First-principles data

formula	space group	functional	B$_0$ [GPa]	observed
InAl$_4$P$_3$N$_2$	R3m	PET-OMAD-S (machine-learned potential)	98	-
A7 P	R-3m	PBEsol	68	bulk modulus 46 GPa (rhombohedral, powder, high-pressure phase, extrapolated to zero pressure, diamond anvil XRD)
MgCd$_3$In$_2$Bi$_2$	Fmmm	PBEsol	49	-
K$_2$InH$_5$	P4/mmm	SevenNet-0 (machine-learned potential)	17	-